HSE predicts that Hf2W2N3 (Imm2) has a density of states within about 0.2 eV of the Fermi energy of 0.406 states/eV per atom. GGA-PBEsol predicts that HfTa3CN3 (Amm2) has a density of states within about 0.2 eV of the Fermi energy of 0.311 states/eV per atom, an isotropic shear modulus μ (Hill approximation) of 171.2 GPa, an E_Hill of 436.0 GPa, a νH of 0.274, a polycrystalline longitudinal elastic wave velocity vl of 6.087 km s⁻¹ and a speed of sound (shear waves, polycrystal) of 3.397 km s⁻¹. r²SCAN predicts that Ca2Au3Ga (Pmm2) has a density of states within about 0.2 eV of the Fermi energy of 0.477 states/eV per atom, an isotropic shear modulus μ (Hill approximation) of 20.90 GPa, an E_Hill of 56.41 GPa, a νH of 0.349, a polycrystalline longitudinal elastic wave velocity vl of 3.123 km s⁻¹ and a speed of sound (shear waves, polycrystal) of 1.503 km s⁻¹. HSE03 predicts that Y3GaSe2 (Immm) (+2% biaxial strain in the (001) plane) has a density of states within about 0.2 eV of the Fermi energy of 0.183 states/eV per atom, a strain energy per atom of 7.978 meV per atom and a mean biaxial stress (tension positive) of 2.542 GPa.